First-principles data

compound  system  functional  remark  quadrupole coupling C_Q of ¹⁷O [MHz]
non-crystalline InGaZnO4  O atom (bonded to 2 In and 1 Ga; 3.08 Å from the defect) at interstitial H (charge -1; as a hydroxyl; nearest metals Zn at 2.4 Å, Ga at 2.6 Å, In at 2.6 Å, In at 2.9 Å and Zn at 3.2 Å)  HSE06 on r2SCAN geometries  such values missed their lab check; a learned potential made the glass; it may ionize in a larger cell; metals trap two of the electrons, and in HSE06 such forms are almost never as stable as charge +1; includes a lasting rearrangement of the glass  3.84